First-principles data

compound; symmetry; system; functional; remark; result
CuSnAsTe; R3m, rhombohedral; -; DFT (PBEsol); without LO-TO splitting; maximum zone-center phonon frequency (no LO-TO splitting) 223 cm⁻¹
PbGeTe4; I422; -0.5% biaxial strain in the (001) plane; HSE06 hybrid DFT; -; cell volume per atom 30.6 Å³ per atom